r2SCAN+D3(BJ) predicts that a neutral O-site vacancy in Sr2CuO2Cl2 (I4/mmm) (35 atoms/cell) has a N(E) within ~0.4 eV of EF of 0.096 states/eV per atom.
DFT-HSE06 predicts that Y5NiPb3 (P63/mcm) has a N(E) within ~0.4 eV of EF of 0.528 states/eV per atom.
DFT-HSE06 predicts that Au5Sn (R32) has a N(E) within ~0.4 eV of EF of 0.230 states/eV per atom.
LDA (VWN) predicts that MnAu5Cu2 (Pbam) has a N(E) within ~0.4 eV of EF of 0.382 states/eV per atom, a spin polarisation of the electronic states near the Fermi level of -24.69 % and a highest spin magnetic moment among all atomic sites of 3.829 Bohr magnetons.
DFT-r2SCAN gives a neutral H interstitial defect in NbWIr6 (P-6m2) (24 atoms/cell) a N(E) within ~0.4 eV of EF of 0.447 states/eV per atom.
PBEsol+U predicts that Y2O2Cl5 (Cmmm) has a N(E) within ~0.4 eV of EF of 1.353 states/eV per atom.
HSEsol gives Co3GaGe2 (P6/mmm) a N(E) within ~0.4 eV of EF of 0.254 states/eV per atom, a spin polarisation of the electronic states near the Fermi level of -20.43 % and a highest spin magnetic moment among all atomic sites of 1.251 Bohr magnetons.
DFT-r2SCAN gives Au incorporated on the Pt sublattice in RhPtCu2 (Cm) (1/9 substitution) a N(E) within ~0.4 eV of EF of 0.923 states/eV per atom.
DFT-PBEsol gives Be incorporated on the Al sublattice in 211 MAX phase Ta2AlC (25% Be-doped) a N(E) within ~0.4 eV of EF of 0.355 states/eV per atom.
vdW-DF-cx predicts that TiVC (I41md) has a N(E) within ~0.4 eV of EF of 0.710 states/eV per atom.
DFT-HSE06 predicts that B7N5P2 (R3m) has a N(E) within ~0.4 eV of EF of 0.033 states/eV per atom.
DFT-HSE06 gives Y4SnN2S (P-6m2) a N(E) within ~0.4 eV of EF of 0.283 states/eV per atom.
HSE06+D3(BJ) gives Sb incorporated on the Se sublattice in Hf2TaS4Se2 (P-1) (1/8 substitution) a N(E) within ~0.4 eV of EF of 0.172 states/eV per atom.
DFT-HSE06 predicts that Sb incorporated on the vanadium sublattice in VIr3 (Pm-3m) (1/8 substitution) has a N(E) within ~0.4 eV of EF of 0.345 states/eV per atom.
vdW-DF2 predicts that a neutral P-site vacancy in La3P2 (R-3m) (35 atoms/cell) has a N(E) within ~0.4 eV of EF of 1.145 states/eV per atom.
BLYP predicts that NbCuSn (Pnma) has a N(E) within ~0.4 eV of EF of 0.343 states/eV per atom.
HISS gives Li incorporated on the Au sublattice in A15 V3Au (1/8 substitution) a N(E) within ~0.4 eV of EF of 0.608 states/eV per atom.
MVS gives Hg incorporated on the Al sublattice in NiAs-type AlAs (1/18 substitution) a N(E) within ~0.4 eV of EF of 0.172 states/eV per atom.
DFT-r2SCAN gives a neutral Al-site vacancy (14-fold site) in ScFe4Al8 (I4/mmm) (26 atoms/cell) a N(E) within ~0.4 eV of EF of 0.513 states/eV per atom, a spin polarisation of the electronic states near the Fermi level of -37.51 %, a net spin magnetisation per cell of 14 Bohr magnetons and a highest spin magnetic moment among all atomic sites of 2.105 Bohr magnetons.
DFT-PBEsol gives neutral Hf on the Zr site in Hf2ZrCr2N5 (R-3m) (40 atoms/cell) a N(E) within ~0.4 eV of EF of 0.377 states/eV per atom, a spin polarisation of the electronic states near the Fermi level of 9.85 %, a net spin magnetisation per cell of 19.09 Bohr magnetons and a highest spin magnetic moment among all atomic sites of 2.155 Bohr magnetons.
DFT-HSE06 predicts that HfRh6Al5 (Cmmm) has a N(E) within ~0.4 eV of EF of 0.298 states/eV per atom.
r2SCAN+D3(BJ) predicts that a neutral Al-site vacancy in TiVAl2 (P4/mmm) (36 atoms/cell) has a N(E) within ~0.4 eV of EF of 0.737 states/eV per atom.
DFT-PBEsol predicts that a neutral Al-on-Ti antisite in Ti2MnFePt2Al2 (P-4m2) (32-atom cell) has a N(E) within ~0.4 eV of EF of 0.367 states/eV per atom, a spin polarisation of the electronic states near the Fermi level of 31.64 %, a net spin magnetisation per cell of 3.001 Bohr magnetons and a highest spin magnetic moment among all atomic sites of 1.077 Bohr magnetons.
WC predicts that W2AgCuAl8 (P312) has a N(E) within ~0.4 eV of EF of 0.501 states/eV per atom.